| formula | symmetry | system | experimental value | method | result |
|---|---|---|---|---|---|
| orthorhombic NbW₂CN₂ | Amm2 | uniaxially strained by -1% along [100] | - | MACE-MPA-0 (machine-learned potential) | average volume per atom 10.2 Å³ per atom |
| Si2H7N3O2 | P-1 | - | - | mBJ | computed energy gap 4.78 eV |
| trigonal Ge₃Si₂C | P3m1 | [112̄0], [0001] shear strain component = +4.5% | - | DFT-r2SCAN | computed energy gap 0.00 eV |
| cubic W | Im3̄m | - | - | WC | mean density of states in a window of roughly ±0.4 eV centred on E_F 0.497 states/eV per atom |
| trigonal SiSe₂ | P3̄m1 | - | SiSe2 (phase not stated): band gap 2.4 eV | evGW0@r²SCAN | computed energy gap 1.29 eV |
| monoclinic FeAsO₄ | C2 | - | - | DFT-PBEsol | mean bond length between the As site and its 4 nearest neighbours 1.709 Å |
| trigonal InSiS₃ | P3̄1m | uniaxially strained by +2% along [11̄00] | - | r²SCAN+D3(BJ) | average volume per atom 22.0 Å³ per atom |
| cubic TiBi | Pm3̄m | - | - | rMS-RPBEl | mean density of states in a window of roughly ±0.2 eV centred on E_F 1.327 states/eV per atom; avg. Fermi velocity v_F 3.556 10⁵ m/s |
| Zr2B3 | Cmcm | - | - | DFT-PBEsol | mean density of states in a window of roughly ±0.2 eV centred on E_F 0.389 states/eV per atom |
| monoclinic MoNb₂Si₃Ge₃ | C2 | - | - | DFT-r2SCAN | crystal density 7.203 g cm⁻³; mean nearest-neighbour (NN) spacing 2.598 Å; lattice constant a 4.816 Å; lattice constant b 8.425 Å; c 6.635 Å; angle between the a and c axes of the conventional cell 90.01 ° |
| Ni3PdAu4Bi8 | P-3m1 | - | - | PET-OMat-S (machine-learned potential) | wavenumber of the lowest-lying optical phonon at the Brillouin zone centre (negative if imaginary) 38.24 cm-1 |
| rhombohedral BiAsTe₃ | R3m | - | - | HSE06+D3 | computed energy gap 0.62 eV |